DFT results

Ag2IrGa (space group I4/mmm, tetragonal)
functional: r2SCAN
energy of formation: -0.04 eV/atom

Ca5P3 (space group P63/mcm, hexagonal), (0001) slab
functional: r²SCAN+rVV10
work function: 2.61 eV

Mo2TcB2 (space group P4/mbm, tetragonal)
functional: r²SCAN, harmonic
lowest optical phonon at Γ (negative if imaginary) by r2SCAN: 150 cm⁻¹
highest phonon at Γ without the LO shift by r2SCAN: 607 cm⁻¹
lowest phonon among the waves that double the cell (negative if imaginary) by r2SCAN: 79 cm⁻¹
most imaginary phonon (negative, or 0 if there is none) by r2SCAN: 0 cm⁻¹
top of the phonon spectrum by r2SCAN: 621 cm⁻¹
mean phonon frequency by r2SCAN: 322 cm⁻¹

MnFe3In4O12 (space group Pmmn, orthorhombic)
functional: r²SCAN+U+rVV10
density: 6.21 g/cm³
energy above competing phases: 6 meV/atom

TmCrGe (space group Pnma)
functional: r2SCAN
volume: 19.6 Å³/atom

AlSi3N5 (space group P21/c)
functional: r2SCAN
energy of formation: -1.31 eV/atom

GaSi2Sb (space group Cc, monoclinic)
functional: r²SCAN+rVV10
volume: 23.9 Å³/atom

Ag3RhHfO5 (space group Pc, monoclinic)
functional: r2SCAN
calculated band gap: 0.98 eV

AgInO(AsO4) (space group P-1)
functional: r2SCAN
energy of formation: -1.19 eV/atom

Y2VMnC3 (space group C2/m, monoclinic)
functional: r2SCAN
shear modulus: 93 GPa
Young's modulus: 225 GPa

thiospinel MgCr2S4
functional: r2SCAN
calculated band gap: 1.69 eV

GdZrO4 (space group P-1)
functional: r2SCAN
volume: 12.6 Å³/atom

Cu2PF (space group P-1)
functional: r²SCAN+rVV10
energy of formation: -0.82 eV/atom

TaZn (space group P4/nmm, tetragonal)
functional: r2SCAN
energy of formation: -0.02 eV/atom

cubic perovskite SrSiO3
functional: AFQMC on cohesion (with the RPA's size correction)
cohesive energy by AFQMC: 5.97 eV per atom
share of the cohesive energy that comes from correlation: 35 %

Mn2IrO6 (space group P-421m)
functional: r²SCAN+U
net moment: 0.00 μB/atom